Computed values

| Compound | Symmetry | System | Functional | Result |
|---|---|---|---|---|
| KNaS | P4/nmm | - | LDA | formation energy -1.15 eV/atom |
| BaSr₃CaO₅ | Cm | - | HSE | elastic Debye temperature 421.4 K |
| NaGeCl₃ | R3c | ε_biax = +2.25% in the (0001) plane, all other strains zero | HSE | calculated smallest direct gap 5.116 eV |
| Pt₅Ga | P6̄2m | - | GGA-PBEsol | bulk modulus 256 GPa |
| ScInN₂ | I4₁/amd | - | GGA-PBEsol | long-wavelength refractive index (mean over directions) 3.089 |
| CsRbH₄N₂ | Pm | biaxially strained by +1.5% in the (001) plane | r²SCAN | lowest optical phonon at the zone centre (negative if imaginary) 31.02 cm⁻¹; mean electronic relative permittivity 2.642; long-wavelength refractive index (mean over directions) 1.625 |
| Zn₂CdO₃ | Cmc2₁ | - | HSE | formation energy -1.37 eV/atom |
| RuPt3 | Pm-3m | - | PET-OMAD-S (machine-learned potential) | transverse speed of sound in a polycrystal 2.422 km/s; elastic Debye temperature 330.6 K |